Calculated properties

## Cu$_{0.267}$Pd$_{0.733}$RhO$_2$ (space group R$\bar{3}$m, no. 166), configurationally random alloy
r²SCAN results
mixing energy: 15.1 meV atom⁻¹
Ω (regular solution model): 0.309 eV per shared site
total spin moment per atom: 0.01 μB per atom
calculated density: 7.98 g/cm³
(V − V$_{Vegard}$)/V$_{Vegard}$: 0.2 %